Calculated properties

| Crystal | Space group | Method | Heat of formation [eV atom⁻¹] |
|---|---|---|---|
| Al₃Pd₁₂Mo | P4/mmm, #123 | r²SCAN | -0.48 |
| CuZr₄P | P4/mcc, #124 | r²SCAN | -0.62 |
| SnHfCl₆ | P3̄1c, #163 | r2SCAN+rVV10 | -1.80 |
| NbLa₃N₄ | Pmn2₁, #31 | r²SCAN | -1.42 |
| La₈Ge₃Se₄S | R3̄m, #166 | r2SCAN+rVV10 | -1.88 |
| La₂RbBr₆ | C2/m, #12 | r2SCAN+rVV10 | -2.14 |
| CuLa₃O | Cmcm, #63 | r²SCAN | -1.25 |
| Pd₉Si₂ | Pnma, #62 | r²SCAN | -0.45 |